Formula  Space group  Case  Method  IP [eV]
orthorhombic Cu₂GeS₃ (1 1 0)  Cmc2₁  11.1 Å film  DFT (PBEsol)  5.2